Calculated properties

Calculations on diniobium carbide (Nb2C) [P-3m1] with AM05 yield a near-Fermi-level density of states (DOS, window half-width ≈ 0.4 eV) of 0.508 states/eV per atom.
Calculations on CdMg7Ge4O16 [P2/m] (well-separated dopants) with PET-OMAD-S (machine-learned potential) yield an E_int of the pair (< 0 for attraction) of 0.062 eV.
With LDA, we obtain for ZnCu2SiSe2Te2 [Fmm2] (remark: doubtful: the gap is so narrow that the bands may be crossed or inverted) a calculated bandgap energy of 0.1 eV.
Calculations on AuPd8Y3 [Cm] with PBEsol yield an a-axis length of 9.176 Å, a lattice parameter b of 15.90 Å and a c of 9.235 Å.
Calculations on Fe2As2TeSe [P-1] with PBEsol yield a formation energy of -0.4 eV atom⁻¹.
With BEEF-vdW, we obtain for Nb3B2 [P4/mbm] (remark: doubtful: it includes the strain energy of another functional's geometry) a formation energy of -0.7 eV atom⁻¹.
With rVV10, we obtain for Bi_{W} (site 1 of 3) in ordered WSe0.5Te1.5 [P-6m2] (1 of 12 replaced) (remark: doubtful: the moment doesn't fit the electron count, so bands are partly filled on this k-mesh) a net spin magnetisation per cell of 0.647 Bohr magnetons and a largest local spin magnetic moment μ_spin of 0.202 Bohr magnetons.
Calculations on neutral V_{Pt} (site 1 of 2) in Pt3RuY4 [P4/mmm] (32-atom simulation cell, with respect to the elemental phases) with SevenNet-l3i5 (machine-learned potential) yield a defect formation energy of 1.9 eV.